First-principles data

Formula  Space group  Case  Method  Remark  Result  experiment
monoclinic In3Se2S  Cm, No. 8  -  PET-OMat-S+D3(BJ) (machine-learned potential)  -  G_VRH 15.96 GPa; Hill Young's modulus EH 40.23 GPa  -
tetragonal CaPd2Si2  I4/mmm, No. 139  As at the Si position, 1 in 10  DFT (r2SCAN)  -  substitution energy E_sub -0.20 eV  -
orthorhombic Ti2MoReS8  Pmm2, No. 25  -  revPBE  -  electronic density of states near the Fermi level (within about 0.4 eV) 0.428 states/eV per atom  -
(1 1 0) orthorhombic ordered Ge0.5Si0.5O2 surface  C2221, No. 20  15.2 Å film  HSE06@PBE  -  ionisation energy 9.64 eV  -
Hf2PS2Cl  Pm  sheet, 4 layers  DFT (r2SCAN)  doubtful  ionisation energy 5.61 eV  -
BaSrTa2O6  P4/mmm  Cl substituting for O (site 1 of 3), 1 in 24  DFT (PBEsol)  -  electronic density of states near the Fermi level (within about 0.4 eV) 0.252 states/eV per atom  -
rhombohedral ordered In0.5Ga0.5AlO3  R3, No. 146  neutral Al-on-Ga antisite, 40-atom cell  HSE06@PBE  -  calculated max. energy gap near EF 4.975 eV; calculated ε(lowest unoccupied) − ε(highest occupied) 4.975 eV  -
hexagonal tin dioxide  P6222, No. 180  -  DFT (PBEsol)  -  highest Γ-point phonon frequency of the simulation cell 879.8 cm-1  -
(0 0 1) monoclinic RuNiSi2 surface  P21, No. 4  13.7 Å film  DFT (PBEsol)  -  γ_surf 2.16 J/m2  -
monoclinic TiNb2Co4Al5  Pm, No. 6  -  SevenNet-0 (machine-learned potential)  -  heat of formation -0.39 eV atom⁻¹  -
(0 1 0) monoclinic Ge3SSeTe surface  Cm, No. 8  4.0 Å film  DFT (r2SCAN)  -  ionisation energy 5.24 eV  -
(0 1 0) monoclinic Ru2SnSeS2 surface  Pc, No. 7  12.0 Å film  DFT (LDA)  doubtful: it includes the strain energy of another functional's geometry  γ_surf 1.36 J/m2  -
(11-20) wurtzite indium antimonide surface  P63mc, No. 186  4.7 Å film  DFT (PBEsol)  -  ionisation energy 4.93 eV  InSb (F-43m): ionisation energy 4.77 eV
GeBiSbS4  R3m  neutral Sb-on-Ge antisite, 28-atom cell  rev-vdW-DF2  -  average nearest-neighbor outward relaxation at the defect site 0.032 Å; maximum displacement of a host atom from its unrelaxed position 0.080 Å  -
titanium diselenide  -  Sc at the Ti position in a sheet, 8.33% Sc  DFT (PBEsol)  -  WF 5.50 eV  -
(1 1 0) orthorhombic YAlSi surface  Cmcm, No. 63  14.8 Å film  DFT (PBEsol)  -  ⟨dNN⟩ 2.706 Å; film thickness measured between the outermost atomic centers 14.08 Å; shortest interatomic distance 2.600 Å  -